Calculated properties

SevenNet-l3i5+D3(BJ) (machine-learned potential) predicts that AlGa2InSb4 in Ama2 has a shear modulus (Hill average) of 15.68 GPa, a Young's modulus (Hill average) of 41.79 GPa, a highest zone-centre vibration of the computed cell of 289.9 cm⁻¹, an energy relative to the I-4 order of 8.718 meV/atom, a Poisson's ratio (Hill average) of 0.333 and a Vickers hardness (empirical estimate) of 2.368 GPa.

hybrid DFT (HSE06) gives CuNiCoTi in Pmmm a formation energy of -0.08 eV/atom.